Ga5P2As2Sb(010) slab (Cm, #8), film 6.0 angstroms in thickness / PBE0@PBE / calculated energy band gap 1.47 eV
Na3SbSe2S2 (Fmm2, #42) / GGA-PBE / εs 16.3